heterobilayer with MoS₂ on top of polar CuInP₂Se₆, 2×2 overlayer on a 1×1 polar substrate strained to fit, Cu side up, substrate P↑ (toward MoS₂)
functional: HSE06 on r2SCAN+rVV10 geometries
remark: not checked against measurements
valence band offset (MoS2's edge minus the polar layer's): -0.357 eV
valence band edge of MoS2 relative to the vacuum below the polar layer: -6.699 eV
conduction band offset (MoS2's edge minus the polar layer's): -0.394 eV
conduction band edge of MoS2 relative to the vacuum below the polar layer: -4.546 eV